Simulation summary

* bixbyite In2O3 (space group Ia-3), Cr_In defect, C2-symmetric In site, charge +1, 2 unpaired electrons: r2SCAN Cr displacement from the ideal lattice site 0.03 angstrom